DFT results

formula	symmetry	system	theory	remark	principal ²⁷Al hyperfine value (smallest in size) [MHz]	principal ²⁷Al hyperfine value (middle in size) [MHz]	principal ²⁷Al hyperfine value (largest in size) [MHz]
wurtzite AlN	P63mc	Ca on Al's site, charge 0, spin 1/2, about Cs symmetry, nucleus: Al with 4 N at 1.87 to 1.90 Å, 4.53 Å from the atom with the most spin, mean of 2 alike	HSE06	the isotropic part lacks core polarization	0.73	0.77	5.65